Calculated properties

DFT-r2SCAN run on w-ZnO:Cd with Cd at 8.33% of cation sites, (0001) film at -2% biaxial strain, one quasi-random Zn44Cd4O48 cell (remark: not checked against measurements) finished: clamped static relative permittivity perpendicular to the c axis = 8.84, clamped static relative permittivity along the c axis = 9.57